DFT results

Compound  Symmetry  Case  Functional  Remark  Result
NaCl-type CNb  -  on the lattice of NbN  PBEsol  -  density of states within about 0.2 eV of the Fermi level 0.340 states/eV per atom; mean Fermi velocity 8.521 10⁵ m/s
Au3Cu4  Imm2  -1% biaxial strain in the (001) plane  PBEsol  -  density of states within about 0.2 eV of the Fermi level 0.276 states/eV per atom; energy relative to the unstrained cell 1.717 meV/atom
Mo2PdPt3  Pmm2  +2% biaxial strain in the (001) plane, other dimensions held  PBE  -  density of states within about 0.2 eV of the Fermi level 0.659 states/eV per atom
CHf2MoN2  P3m1  -  r²SCAN  -  density of states within about 0.2 eV of the Fermi level 0.333 states/eV per atom
CN4Ta2W3  Amm2  -  r²SCAN  -  density of states within about 0.2 eV of the Fermi level 0.322 states/eV per atom
BiMn2O6Sr  I4mm  -1.2% uniaxial strain along [100]  r²SCAN  -  density of states within about 0.2 eV of the Fermi level 0.111 states/eV per atom; spin polarisation near the Fermi level 100 %; largest spin moment on one atom 2.955 μB; energy relative to the unstrained cell 1.217 meV/atom; uniaxial stress, positive in tension -2.996 GPa
RuW7  Im-3m  -0.8% uniaxial strain along [111]  PBEsol  -  density of states within about 0.2 eV of the Fermi level 0.688 states/eV per atom; energy relative to the unstrained cell 1.210 meV/atom; uniaxial stress, positive in tension -3.262 GPa
CGeSnTa  Pmm2  -  r²SCAN  -  density of states within about 0.2 eV of the Fermi level 0.473 states/eV per atom; mean Fermi velocity 4.821 10⁵ m/s
Co2GaRe  Fm-3m  -  PBEsol  doubtful  density of states within about 0.2 eV of the Fermi level 0.997 states/eV per atom; shear modulus (Hill average) 42.45 GPa; Young's modulus (Hill average) 120.3 GPa; Poisson's ratio (Hill average) 0.417
AuIn2Ni3  P-6m2  -  PBEsol  doubtful  density of states within about 0.2 eV of the Fermi level 0.541 states/eV per atom
N2NiTa  P-6m2  -  PBE  -  density of states within about 0.2 eV of the Fermi level 0.824 states/eV per atom; mean Fermi velocity 1.757 10⁵ m/s; spin polarisation near the Fermi level -24.02 %; largest spin moment on one atom 0.596 μB
MoN2Ta  P-3m1  -  BLYP  -  density of states within about 0.2 eV of the Fermi level 0.435 states/eV per atom; mean Fermi velocity 5.681 10⁵ m/s
Bi  P63/mmc  -  LDA  -  density of states within about 0.2 eV of the Fermi level 0.596 states/eV per atom; mean Fermi velocity 12.46 10⁵ m/s
BCrFeSb  Pmn21  -  PBE+D2  -  density of states within about 0.2 eV of the Fermi level 0.558 states/eV per atom; spin polarisation near the Fermi level 7.92 %; largest spin moment on one atom 1.954 μB
GeTi  Fm-3m  -  PBE  -  density of states within about 0.2 eV of the Fermi level 0.309 states/eV per atom; mean Fermi velocity 3.588 10⁵ m/s
Co3Mn3Pt2  P4mm  +2.4% uniaxial strain along [110]  r²SCAN  not the ground state  density of states within about 0.2 eV of the Fermi level 0.557 states/eV per atom; spin polarisation near the Fermi level -41.64 %; largest spin moment on one atom 3.853 μB
Pt5SiTl  P4/mmm  +0.75% biaxial strain in the (001) plane  AM05  -  density of states within about 0.2 eV of the Fermi level 0.495 states/eV per atom
NiPt3Si4  Pm  +2% biaxial strain in the (010) plane, other dimensions held  LAK  -  density of states within about 0.2 eV of the Fermi level 0.278 states/eV per atom
Co3Ir  Pmm2  -  PBEsol  -  density of states within about 0.2 eV of the Fermi level 1.044 states/eV per atom; spin polarisation near the Fermi level -25.72 %; largest spin moment on one atom 1.871 μB
AsPSb2  R3m  -  PBE  -  density of states within about 0.2 eV of the Fermi level 0.203 states/eV per atom; mean Fermi velocity 3.813 10⁵ m/s
Co7Mn  P4/mmm  -  PBE  -  density of states within about 0.2 eV of the Fermi level 1.410 states/eV per atom; spin polarisation near the Fermi level -27.22 %; largest spin moment on one atom 1.671 μB
LiAl  P4/mmm  -  PBE+D3(BJ)  -  density of states within about 0.2 eV of the Fermi level 0.259 states/eV per atom; mean Fermi velocity 10.95 10⁵ m/s
GePb2C2  R3m  -  rev-vdW-DF2  -  density of states within about 0.2 eV of the Fermi level 0.206 states/eV per atom
Al4As2NP  P-42m  on the lattice of Ga4NPAs2  WC  doubtful  density of states within about 0.2 eV of the Fermi level 0.033 states/eV per atom
HfMo2N4W  P2/m  +4.5% shear strain between [010] and [100]  LAK  -  density of states within about 0.2 eV of the Fermi level 0.430 states/eV per atom
D022 NbPd3  I4/mmm  -2.4% biaxial strain in the (100) plane  PBE  -  density of states within about 0.2 eV of the Fermi level 0.482 states/eV per atom; mean Fermi velocity 4.473 10⁵ m/s; energy relative to the unstrained cell 14.64 meV/atom; mean in-plane stress, positive in tension -6.602 GPa
CoNiRuTa  F-43m  -  PBEsol  -  density of states within about 0.2 eV of the Fermi level 1.020 states/eV per atom; mean Fermi velocity 1.705 10⁵ m/s; largest spin moment on one atom 1.660 μB
CHfMoN  P3m1  +1.5% biaxial strain in the (0001) plane  PBE  -  density of states within about 0.2 eV of the Fermi level 0.417 states/eV per atom; mean Fermi velocity 3.845 10⁵ m/s
SnTaS2Te2  -  sheet  PBEsol  -  density of states within about 0.2 eV of the Fermi level 0.334 states/eV per atom
L21 Cu2InLu  -  -  PBEsol  -  density of states within about 0.2 eV of the Fermi level 0.329 states/eV per atom; mean Fermi velocity 7.258 10⁵ m/s
AsGaIr2  P-6m2  -  PBEsol  -  density of states within about 0.2 eV of the Fermi level 0.369 states/eV per atom; mean Fermi velocity 7.705 10⁵ m/s
Ti3Ni3Ge2Si  P-6  -  PBEsol  -  density of states within about 0.2 eV of the Fermi level 0.628 states/eV per atom